Simulation summary

breaking of the Ga-Sb bond in a cluster model of GaSb, Ga(OH)2(H2O)-SbH2, on reaction with HF in the aqueous phase, 3 additional explicit waters, etchant concentration 1 mol/L, via initial coordination of the entering group to the metal by ωB97M-V/SMD//B3LYP-D4 (remark: this method missed its lab check; includes the metal's uptake of water; the metal may hold too few waters) → relative Gibbs energy of the post-reaction complex (25 °C, separated reactants as zero) -9.8 kJ mol⁻¹
Si-N bond breaking by H2O (aqueous, Si3N4 cluster model SiF3-NHSi(OH)3), pure water, 3 explicit water molecules added, via the associative pathway by ωB97M-V/C-PCM//B3LYP-D4 (remark: this method missed its lab check) → relative Gibbs energy of the post-reaction complex (25 °C, separated reactants as zero) -48.2 kJ mol⁻¹
the aqueous oxidation of the Si-Ge bond of SiF3-Ge(GeH3)3 (a cluster model of SiGe) by peracetic acid, 3 further explicit waters, etchant at 1 mol/L, multistep oxidation by r2SCAN-D4/SMD//B3LYP-D4 (remark: this method missed its lab check) → relative Gibbs energy of the post-reaction complex (25 °C, separated reactants as zero) -431.4 kJ mol⁻¹
the aqueous cleavage of the Si-O bond of Si(CH3)(OH)2-OSiH3 (a cluster model of a low-k organosilicate) by water (helped by H3PO4), 3 further explicit waters, etchant at 1 mol/L, associative path by ωB97M-V/SMD//B3LYP-D4 (remark: this method missed its lab check; a structure keeps a stray imaginary mode) → relative Gibbs energy of the post-reaction complex (25 °C, separated reactants as zero) 31.2 kJ mol⁻¹